First-principles data

compound & case & functional & remark & wave number (harmonic) [cm^-1] \\
\hline
silicon (001) (clean, 2x1 reconstruction) & band of the bend of SiH bonded to two Si and Sn (the higher in wavenumber of 2 such; one mode per cell) at the reacting site after the step SiH4(g) → SiH3* + H* (at the two atoms of one dimer (bare Si and bare Sn)), 2.4 nm² surface cell & rev-vdW-DF2 & the product may have lower forms & 599 \\